nickel vanadium selenide NiV₂Se₄ (space group C2/m, No. 12), (010) surface plane, slab thickness = 6.7 Å; DFT-HSE06; density of states within about 0.2 eV of the Fermi level 0.226 states/eV per atom
Hf2ZrPd4Si4 (space group C2/m), neutral Si interstitial, 33-atom cell, from the pure elements; DFT-r2SCAN; formation energy 3.17 eV